Calculated properties

Ag4 Hf1 Se4 in #121
functional: r2SCAN+rVV10
distance between the nearest hafnium and selenium atoms: 2.54 Å
distance between the nearest silver and selenium atoms: 2.65 Å

Al4 Ba2 Ga1 Ge3 in #115
functional: r²SCAN
magnitude of CQ(Ga): 28.0 MHz
highest Ga NQR frequency: 14.0 MHz

ZrPtZn2 in Cmcm
functional: r²SCAN
zirconium electric field gradient (Vzz): 7.19 ×10²¹ V/m²
Zr quadrupolar asymmetry parameter ηQ: 0.56
magnitude of CQ(Zr): 30.6 MHz
highest Zr NQR frequency: 8.71 MHz
zinc electric field gradient (Vzz): 2.83 ×10²¹ V/m²
Zn quadrupolar asymmetry parameter ηQ: 0.73

NbNiTe5 in Cmcm
functional: r2SCAN+rVV10
imaginary part of the dielectric constant due to interband transitions at 0.5 eV: 40
imaginary part of the dielectric constant due to interband transitions at 0.75 eV: 33
imaginary part of the dielectric constant due to interband transitions at 1 eV: 28
imaginary part of the dielectric constant due to interband transitions at 1.25 eV: 20
imaginary part of the dielectric constant due to interband transitions at 1.5 eV: 16
imaginary part of the dielectric constant due to interband transitions at 2 eV: 14

Ca8 Pt2 Sn1 in #12
functional: r²SCAN
bare intraband plasma frequency ħω_p: 2.41 eV
minimum principal-axis bare plasma energy ħω_p,min: 1.81 eV
energy of the lowest plasmon mode: 10.19 eV
−Re(ε)/Im(ε) at a wavelength of 633 nm: 0.29
solar absorptivity of the opaque material: 45 %
visible light transmission (VLT) through a 10 nm film: 40 %

Cl8 Sr3 Tl2 in #12
functional: r2SCAN+rVV10
electron density-of-states effective mass: 0.61 mₑ
NC (300 K): 1.2e+19 cm⁻³
energy distance from the lowest conduction band to the next: 0.52 eV
hole effective mass: 3.0 mₑ
hole DOS mass mdh: 4.8 mₑ
valence band effective density of states Nv at room temperature: 2.6e+20 cm⁻³

Nb1 Rh3 Ta2 in #123
functional: r²SCAN
Ta 5d partial density of states at the Fermi level per eV per Ta atom: 0.89
Nb 4d partial density of states at the Fermi level per eV per Nb atom: 0.91
Rh 4d partial density of states at the Fermi level per eV per Rh atom: 0.38

C30H28N2NiS4 in #2
functional: r2SCAN+rVV10
V/N: 10 Å3/atom

Ag1 Ba1 Bi1 Se3 in #11
functional: r2SCAN+rVV10
C46: -1.6 GPa

EuAu3(CN)6·3H2O in #193
functional: r2SCAN+rVV10
distance between the nearest oxygen and hydrogen atoms: 0.97 Å
distance between the nearest carbon and nitrogen atoms: 1.16 Å
distance between the nearest gold and carbon atoms: 1.98 Å
distance between the nearest europium and oxygen atoms: 2.40 Å

Cl6 Pu1 Sr1 in #148
functional: r2SCAN+rVV10
formation enthalpy: -2.4 eV per atom

Cu1 S3 Se1 Sn2 in #166
functional: HSE
calculated E_gap: 0.0 eV

MgCo5(P2O7)4 in P1
functional: r2SCAN+U
E_hull: 95 meV/atom
D_calc: 3.44 g cm⁻³

Ag2 Br3 Na1 in #139
functional: r2SCAN+rVV10
average net Bader charge per Na atom: 0.87 e
average net Bader charge per Ag atom: 0.52 e
average net Bader charge per Br atom: -0.64 e

Er5Tl3 in I4/mcm
functional: r²SCAN
NN Tl–Tl separation: 3.04 Å
distance between the nearest erbium and thallium atoms: 3.08 Å

Ir2 Si2 Yb1 in #139
functional: r²SCAN
V/N: 16 Å3/atom